Computed values

compound  system  method  remark  harm. freq. [cm⁻¹]  harmonic wavenumber after deuteration (H → D) [cm⁻¹]
SiO2(101) (α-cristobalite, 4.9 single silanols/nm²)  band of the Mo-Cl stretch of Cl bonded to Mo (one mode per cell) at the reacting site after the step O-MoCl4* + AlEt3 → O-MoEtCl3* + AlEt2Cl (earlier: MoCl5 binds at O-H and loses Cl as HCl), 1.6 nm² surface cell  r2SCAN+rVV10  such values missed their lab check in r2SCAN+rVV10; the product may have lower forms; less sure, as it couples to atoms that were held  416  415